First-principles data

Calculations on the reaction O-H* + SiMe2(C2H4CF3)(NMe2) → O-SiMe2(C2H4CF3)* + HNMe2 (SiMe2(C2H4CF3)(NMe2) = (dimethylamino)dimethyl(3,3,3-trifluoropropyl)silane) on non-crystalline HfO2 with 6.7 surface OH groups per square nanometer (at a gas pressure of 10 Pa, in a 1.19 nm² simulation cell) with transition-state theory on ωB97M-V//r²SCAN+rVV10 (remark: r2SCAN+rVV10 missed its lab check on sticking probabilities; a higher saddle may lie on the way; an upper limit; one patch of a glass that a learned potential made) yield a log10 of the net rate per site in s⁻¹, ignoring competing reactions (150 °C) of -0.5, a log10 of the net rate per site in s⁻¹, ignoring competing reactions (250 °C) of -0.6, a log10 of the net rate per site in s⁻¹, ignoring competing reactions (350 °C) of -1.1 and a log10 of the net rate per site in s⁻¹, ignoring competing reactions (450 °C) of -1.5.